DFT results

compound & symmetry & method & absorption of a small sphere in water (400 to 700 nm) [μm²/μm³] & absorption of a small sphere in water (700 to 1350 nm) [μm²/μm³] \\
\hline
PdMg₂Sr₂ & C2/c & r2SCAN & 40 & 5.1 \\
TiTa2Si2 & P4/mbm & r2SCAN & 14 & 4.1 \\
Mo₂BaH₈ & Cm & r2SCAN & 13 & 4.9 \\
CdCu₂Zr & Fm-3m & r2SCAN & 18 & 6.7 \\
HoPtBi & F-43m & r2SCAN & 10 & 2.5 \\
Y4AuTe3 & Cmmm & r2SCAN+rVV10 & 18 & 12 \\
Al₂Ca₂BaGe₂ & Immm & r2SCAN & 11 & 4.7 \\
Rh₄YCa₂Sb₃ & P-4m2 & r2SCAN & 17 & 7.1 \\